Computed values

r²SCAN gives MoN₅Nb₃ in Cm an area-averaged γ of the equilibrium crystal shape (ECS) of 1.32 J/m², a largest {hkl} Wulff area fraction of 35 %, an equilibrium crystal shape (ECS) flatness of 1.08, a degree of elongation of the equilibrium particle shape of 1.02, a Wadell sphericity of the Wulff polyhedron of 0.81 and a formation energy of a 5-nanometer particle of -0.886 eV per atom.